Computed values

| compound | symmetry | method | result |
|---|---|---|---|
| hexagonal YbAuIn | P$\bar{6}$2m, hexagonal | DFT-r2SCAN | interband ε$_2$ at 0.5 eV 78; interband ε$_2$ at 0.75 eV 56; interband ε$_2$ at 1 eV 28; interband ε$_2$ at 1.25 eV 25; interband ε$_2$ at 1.5 eV 24; interband ε$_2$ at 2 eV 18 |
| monoclinic La$_2$IrZn | P2$_1$/m, monoclinic | DFT-r2SCAN | D(E$_F$) 0.84 per eV per atom |
| orthorhombic CaY$_3$Se$_4$ | Cmmm, orthorhombic | DFT-r2SCAN | elastic constant C$_{11}$ 127 GPa; elastic constant C$_{12}$ 21.5 GPa; elastic constant C$_{13}$ 77.4 GPa; elastic constant C$_{22}$ 186 GPa; elastic constant C$_{23}$ 20.4 GPa; elastic constant C$_{33}$ 128 GPa |
| monoclinic SrCu$_2$F$_8$ | C2/m, monoclinic | r²SCAN+rVV10 | E$_{form}$ -2.29 eV atom⁻¹ |